Calculated properties

We ran HSE on a Te–vacancy defect pair (Te_Si–V_Si) in 4H-silicon carbide (in the most stable geometry along its diffusion pathway) (remark: a rival form or path lies close; not checked against measurements) and found that its trace of the relaxation volume tensor for q = +1, EF at the VBM is -1.1 Å³ and its relaxation volume in charge state +1 with the Fermi level at the conduction band minimum is -0.7 Å³.